1. monoclinic SnV₄O₁₂ in No. 5: r2SCAN+rVV10 average volume per atom 14.4 Å³/atom
2. cubic Hg₃BeTe₄ in No. 215: QSGW theoretical band-gap energy 1.18 eV